Calculated properties

wurtzite AlN co-doped with Mg (16.7% of cation sites) and Zr (16.7% of cation sites), film orientation (0001), -1% biaxial strain, single quasi-random Al32Mg8Zr8N48 supercell, mono-domain | GGA-PBEsol (remark: not checked against measurements) | piezoelectric tensor component e33: 2.17 C/m² | piezoelectric tensor component e31: -0.74 C/m² | piezoelectric tensor component e15: -0.40 C/m² | e31,f piezoelectric coefficient of a substrate-clamped film: -1.85 C/m²
wurtzite AlN co-doped with Zn (16.7% of cation sites) and Hf (16.7% of cation sites), film orientation (0001), 0% biaxial strain, single quasi-random Al32Zn8Hf8N48 supercell, mono-domain | r²SCAN+rVV10 (remark: not checked against measurements) | piezoelectric tensor component e33: 2.11 C/m² | piezoelectric tensor component e31: -0.66 C/m² | piezoelectric tensor component e15: -0.30 C/m² | e31,f piezoelectric coefficient of a substrate-clamped film: -1.64 C/m²
polar orthorhombic (Pca21) Hf0.5Zr0.5O2 with Lu on 6.25% of the cation sites and Ta on 6.25% of the cation sites, stress-free, one quasi-random Hf14Zr14Lu2Ta2O64 cell, single domain, axis 1 the long one and 3 along the polarization as counted from fluorite | HSE (remark: not checked against measurements) | piezoelectric tensor component e33: -1.33 C/m² | piezoelectric tensor component e31: -2.03 C/m² | piezoelectric tensor component e32: -1.56 C/m² | piezoelectric tensor component e15: -0.32 C/m² | piezoelectric tensor component e24: 0.60 C/m²
Be-substituted wurtzite Zn0.67Mg0.33O (16.7% cation-site substitution), fully relaxed, single Zn24Mg16Be8O48 SQS, single domain | HSE (remark: not checked against measurements) | piezoelectric tensor component e33: 1.29 C/m² | piezoelectric tensor component e31: -0.57 C/m² | piezoelectric tensor component e15: -0.38 C/m² | e31,f piezoelectric coefficient of a substrate-clamped film: -1.20 C/m²
Y-substituted wurtzite Ga0.75Sc0.25N (2.08% cation-site substitution), fully relaxed, single Ga35Sc12YN48 SQS, single domain | r²SCAN+rVV10 (remark: not checked against measurements) | piezoelectric tensor component e33: 1.60 C/m² | piezoelectric tensor component e31: -0.53 C/m² | piezoelectric tensor component e15: -0.29 C/m² | e31,f piezoelectric coefficient of a substrate-clamped film: -1.28 C/m²
wurtzite Al0.67Sc0.33N with Ti on 6.25% of the cation sites and compensating vacancies on 2.08% of the cation sites, stress-free, one quasi-random Al28Sc16Ti3N48 cell, single domain | GGA-PBEsol (remark: not checked against measurements) | piezoelectric tensor component e33: 3.50 C/m² | piezoelectric tensor component e31: -0.82 C/m² | piezoelectric tensor component e15: -0.14 C/m² | e31,f piezoelectric coefficient of a substrate-clamped film: -4.12 C/m²
Lu-substituted wurtzite AlN (16.7% cation-site substitution), fully relaxed, single Al40Lu8N48 SQS, single domain | HSE (remark: not checked against measurements) | piezoelectric tensor component e33: 1.87 C/m² | piezoelectric tensor component e31: -0.70 C/m² | piezoelectric tensor component e15: -0.32 C/m² | e31,f piezoelectric coefficient of a substrate-clamped film: -1.50 C/m²
Lu-substituted wurtzite Al0.83Sc0.17N (8.33% cation-site substitution), fully relaxed, single Al36Sc8Lu4N48 SQS, single domain | HSE (remark: not checked against measurements) | piezoelectric tensor component e33: 2.19 C/m² | piezoelectric tensor component e31: -0.72 C/m² | piezoelectric tensor component e15: -0.28 C/m² | e31,f piezoelectric coefficient of a substrate-clamped film: -1.85 C/m²